Relaxed structures from a DFT study of Al on Zr's site next to Y on Zr's site in HfZrO4 (Pc)

They can include metastable forms and reference structures, such as a clean host or a free molecule. Learned potentials proposed many of the starting structures, and made any amorphous part.

A periodic cell (AlHf24O96YZr22, charge -2), relaxed in r2SCAN:
144
Lattice="-5.2808 -10.1022 5.078 -5.2348 5.0511 -10.1561 5.2962 -5.0511 -10.1561" pbc="T T T"
Zr -0.113 -1.203 -17.767
O -1.376 -4.859 -16.453
O -1.365 0.197 -16.509
O -0.668 -2.211 -15.971
Hf -2.39 -1.176 -15.254
Hf 0.234 -3.934 -15.183
Hf -2.36 -6.231 -15.146
O -3.843 -5.3 -13.994
O -3.793 -0.172 -13.998
O -1.165 0.257 -13.976
O -0.947 -5.079 -13.923
O -4.593 -2.846 -13.455
O -1.849 -2.073 -13.499
O -4.558 -7.96 -13.375
O 0.738 -2.853 -13.418
O -1.9 -7.231 -13.324
Zr -2.752 -8.928 -12.667
Zr -5.368 -6.216 -12.691
Y -2.675 -3.87 -12.657
Zr 2.527 -3.893 -12.699
Zr -0.132 -1.177 -12.717
Zr -2.742 1.177 -12.708
Al -0.312 -6.366 -12.503
O 1.201 -5.349 -11.56
O -4.03 -10.295 -11.403
O -1.399 -9.956 -11.397
O -4.037 -5.281 -11.352
O -1.306 -5.023 -11.383
O 3.893 -4.869 -11.413
O -4.003 -0.192 -11.436
O -1.37 0.184 -11.412
O -0.695 -7.312 -10.884
O -5.953 -7.238 -10.852
O 1.929 -2.91 -10.85
O -0.735 -2.265 -10.925
O -5.962 -2.184 -10.87
O -3.33 2.2 -10.885
O -3.317 -7.936 -10.833
O -3.352 -2.853 -10.722
Hf -5.064 -8.918 -10.16
Hf 2.815 -6.229 -10.194
Hf 0.193 -3.973 -10.241
Hf -5.065 1.166 -10.175
Hf -2.447 -11.304 -10.145
Hf 0.185 -8.941 -10.138
Hf -2.438 -6.242 -10.14
Hf -5.06 -3.871 -10.135
Hf -2.42 -1.183 -10.144
O -3.816 -10.286 -8.88
O -1.186 -9.917 -8.87
O 1.431 -5.257 -8.949
O -6.428 -4.86 -8.864
O -1.191 -4.856 -8.878
O 4.068 -4.87 -8.899
O -3.822 -0.192 -8.912
O -6.453 0.2 -8.886
O -1.17 0.175 -8.889
O -3.808 -5.246 -8.844
O 0.706 -2.894 -8.369
O -7.191 -2.165 -8.362
O -4.554 2.167 -8.375
O -1.907 -12.282 -8.347
O -4.55 -7.927 -8.319
O 0.698 -7.946 -8.318
O -7.181 -7.206 -8.319
O -1.921 -7.232 -8.331
O 3.325 -7.212 -8.341
O -4.574 -2.892 -8.284
O -1.927 -2.149 -8.303
Zr -0.126 -11.281 -7.601
Zr -2.774 -8.925 -7.6
Zr 2.493 -8.922 -7.602
Zr -5.39 -6.22 -7.582
Zr -0.154 -6.242 -7.612
Zr -2.779 -3.858 -7.597
Zr 2.482 -3.873 -7.647
Zr -8.006 -3.849 -7.581
Zr -5.416 -1.179 -7.617
Zr -0.117 -1.206 -7.613
Zr -2.781 1.173 -7.614
O 1.229 -5.228 -6.374
O -4.037 -0.204 -6.374
O -4.026 -10.306 -6.316
O 1.234 -10.277 -6.342
O -1.408 -9.931 -6.322
O -9.288 -5.227 -6.317
O -4.04 -5.215 -6.284
O -6.664 -4.871 -6.306
O -1.404 -4.864 -6.332
O -1.383 0.201 -6.333
O -0.713 -12.304 -5.777
O -3.347 -7.902 -5.78
O 1.915 -7.899 -5.79
O -5.974 -7.251 -5.771
O -0.733 -7.241 -5.791
O 1.939 -2.857 -5.806
O -5.994 -2.22 -5.834
O -0.673 -2.196 -5.797
O -3.344 2.211 -5.848
O -8.591 -2.856 -5.734
O -3.325 -2.855 -5.747
Hf 0.192 -13.978 -5.055
Hf -2.458 -11.303 -5.073
Hf -5.077 -8.935 -5.073
Hf 0.189 -8.929 -5.065
Hf -7.709 -6.229 -5.066
Hf -2.462 -6.2 -5.058
Hf 0.194 -3.887 -5.087
Hf -2.413 -1.161 -5.076
Hf -5.076 -3.799 -4.994
O -3.607 0.009 -3.961
O -3.828 -10.294 -3.802
O -1.219 -9.905 -3.805
O -9.094 -5.249 -3.801
O -3.836 -5.173 -3.771
O -6.459 -4.862 -3.785
O -1.197 -4.85 -3.821
O -1.084 0.162 -3.798
O -1.937 -12.269 -3.255
O -4.571 -7.93 -3.262
O -7.198 -7.231 -3.263
O 0.717 -2.877 -3.284
O -1.911 -2.149 -3.252
O -1.978 -7.194 -3.249
O -4.607 -2.714 -3.197
Zr -0.16 -6.229 -2.554
Zr -2.779 -8.919 -2.533
Zr -5.421 -6.24 -2.518
Zr -2.834 -3.783 -2.512
Zr -0.108 -1.184 -2.526
O -1.42 -4.844 -1.266
O -4.032 -10.29 -1.247
O -1.41 -9.909 -1.248
O -4.061 -5.241 -1.244
O -3.349 -7.9 -0.715
O -5.978 -7.251 -0.695
O -0.724 -2.196 -0.715
O -3.337 -2.905 -0.649
Hf -2.446 -11.282 0.01
Hf -5.07 -8.927 0.014
Hf -2.462 -6.208 -0.015
O -3.788 -10.272 1.286
O -3.841 -5.252 1.277
O -4.567 -7.929 1.844
